DFT results

We ran r2SCAN meta-GGA on Sc₅Co₄Pd (space group P4/mmm) (-3% biaxial strain in the (001) plane, other dimensions held) and found that its electronic DOS in a window of about ±0.2 eV centered on the Fermi energy is 0.372 states/eV per atom and its mean in-plane stress (negative in compression) is -9.958 GPa.
When Sr₂MoO₅ (space group I4mm) is calculated with DFT (PBEsol), the effective mass of electrons is 3.38 mₑ.
When LiScInAl (space group Pmmm) is calculated with AM05, the electronic DOS in a window of about ±0.2 eV centered on the Fermi energy is 0.386 states/eV per atom and the Fermi velocity averaged over the Fermi surface is 6.140 10⁵ m/s.
When Ag₄In₄Se₅S₃ (space group P1) (+1% biaxial strain in the (001) plane) is calculated with HSE06 hybrid DFT, the maximum first-shell S–neighbour separation r_max is 2.610 Å and the lattice strain Δd/d0 of the (001) planes is -1.069 %.
We ran PET-OMat-S (machine-learned potential) on SrMg₂Ag₄ (space group I4/mmm) and found that its shear modulus (VRH average) is 20.62 GPa, its E_Hill is 54.75 GPa, its elastic stiffness coefficient c11 is 88.77 GPa, its elastic stiffness coefficient c12 is 49.61 GPa, its elastic stiffness coefficient c13 is 28.49 GPa and its elastic stiffness coefficient c33 is 87.85 GPa.
When HgAl₄As₄S (space group R3m) is calculated with DFT (PBEsol), the E_form is -0.4 eV per atom.
We ran HSE06 hybrid DFT on Al₅N₂P₂As (space group I-4m2) (remark: doubtful: it includes the strain energy of another functional's geometry) and found that its E_form is -0.7 eV per atom.
We ran AM05 on TaMoSi₃C₅ (space group P3m1) (remark: doubtful: the average over energy may be far from the value at the Fermi level itself, and can even change the other way) and found that its electronic DOS in a window of about ±0.2 eV centered on the Fermi energy is 0.315 states/eV per atom.
When TiCo7 (space group Fm-3m) is calculated with optB86b-vdW (remark: doubtful: it includes the strain energy of another functional's geometry), the E_form is -0.1 eV per atom.
When V2RhS4Se2 (space group P3m1) is calculated with DFT-LDA, the magnetization M is 0.1 μ_B/atom.
When CH₈N₄O₄Te (space group P-1) (+1% biaxial strain in the (100) plane) is calculated with HSE06+D3(BJ), the calculated bandgap is 4.5 eV.
We ran DFT-LDA on Rb₃SbSeTe₃ (space group R3m) and found that its effective mass of electrons is 0.43 mₑ.